Calculated properties

crystal, space group, theory, mean net atomic charge of Sr from Bader analysis [e], mean net atomic charge of Ca from Bader analysis [e], mean net atomic charge of Zn from Bader analysis [e]
SrCa5Zn6, Cmmm, r2SCAN, 1.22, 1.29, -1.28